rocksalt ZrN; SCAN; density of states N(E) averaged over approximately E<sub>F</sub> ± 0.4 eV: 0.304 states/eV per atom